Calculated properties

1. hydroxylated monoclinic HfO2(-111), with 2.3 terminal OH and 2.3 bridging OH per nm², reaction MoO2Cl2 → MoO2Cl* + Cl* at a full inhibitor layer of (dimethylamino)trimethylsilane (bound by SiMe3(NMe2) + H* → SiC3H9* + C2H7N; 3.1 per nm²), 1.31 nm² cell, gas at 10 Pa: transition-state theory on r2SCAN+rVV10 (remark: not checked against measurements; from a constrained structure, not a true saddle; in the adsorbed product the ligand only bridges to the surface; the top may be a constrained point on the way into the layer; the top of the way in, as none of the reaction's own was located; with estimated vibrations) log10 of the rate constant of the reverse reaction in s⁻¹ at 400 °C 4.3
2. clean W(110) surface, reaction MoCp2H2 → MoH(C5H5)2* + H* (MoCp2H2 = bis(cyclopentadienyl)dihydridomolybdenum) at a full inhibitor layer of aniline (bound by aniline → C6H6N* + ½ H2; 2.7 per nm²), in-plane cell area 1.48 nm², pressure of the gas 10 Pa: transition-state theory on r2SCAN+rVV10 (remark: not checked against measurements; a higher saddle may lie on the way; a spectator ligand has slipped on or left its metal; from a constrained structure, not a true saddle; other bonds change too; the inhibitors move aside, over an unknown barrier; the top may be a constrained point on the way into the layer; with estimated vibrations) log10 of the rate constant of the reverse reaction in s⁻¹ at 250 °C 12.4
3. bare TiN(100) surface, reaction [C4H7O2]* + MoO2Cl2 → Cl* + [C4H7O2]MoO2Cl* at a full inhibitor layer of butanoic acid (bound by nPrCOOH → C4H7O2* + ½ H2; 5.6 per nm²), in-plane cell area 1.78 nm², pressure of the gas 10 Pa: transition-state theory on rev-vdW-DF2//r2SCAN+rVV10 (remark: not checked against measurements; from a constrained structure, not a true saddle; in the adsorbed product the ligand only bridges to the surface; the constraint may raise the top; with estimated vibrations) log10 of the rate constant of the reverse reaction in s⁻¹ at 400 °C 7.7
4. clean Ru(0001) surface, reaction [C4H10O3Si]H* + Hf(NMe2)4 → [C4H10O3Si]Hf(NMe2)3* + HNMe2 (Hf(NMe2)4 = tetrakis(dimethylamido)hafnium) at a full inhibitor layer of butyltrihydroxysilane (bound by Si(nBu)(OH)3 → SiC4H11O3* + ½ H2; 5.1 per nm²), less one molecule per cell,, in-plane cell area 1.57 nm², pressure of the gas 10 Pa: transition-state theory on optB88-vdW//r2SCAN+rVV10 (remark: not checked against measurements; a product has no bond to the surface, and might desorb; the reference layer relaxed to a lower form; with estimated vibrations) log10 of the rate constant of the reverse reaction in s⁻¹ at 250 °C 4.3